optB86b-vdW predicts that BaAu2Al2 in C2/m (at 0.5 GPa) has a density of states within about 0.2 eV of the Fermi level of 0.669 states/eV per atom and an enthalpy relative to the P4/nmm structure of 62.56 meV/atom.